Crystal; Space group; Case; Functional; Result
LaZrNO2; Pnma; S atom occupying a N lattice site (S_{N}), 1 in 8; r2SCAN; "a 5.750 Å; lattice constant b 8.710 Å; cell length c 5.749 Å; ⟨d⟩ from the doped site to its 4 NNs 2.665 Å; relative variation of the volume per atom 2.233 %"
Ta2MoS5Se; -; neutral Ta vacancy (V_{Ta}) in a sheet, 36-atom cell, from the pure elements; MACE-MPA-0 (machine-learned potential); E_f 5.0 eV
InB4P5; Imm2; Al substituting for In, 1 in 5; r2SCAN; "a 3.337 Å; lattice constant b 17.09 Å; cell length c 4.817 Å; ⟨d⟩ from the doped site to its 4 NNs 2.304 Å; relative variation of the volume per atom -0.903 %"
manganese sulfide (MnS2); P63mc; 2D form, 1 layer; rev-vdW-DF2; ΔE_f -0.6 eV atom⁻¹